We ran HISS on Mg2ZnPb3Se3Te3 [P31m] and found that its calculated minimum direct band gap is 1.773 eV, its hole effective mass mh* harmonically averaged over directions is 0.485 m₀, its G_VRH is 16.94 GPa, its modulus of elasticity (Hill average) is 44.29 GPa, its Poisson's ratio from the Hill-averaged bulk and shear moduli is 0.308 and its longitudinal sound speed in the polycrystalline material is 3.162 km s⁻¹.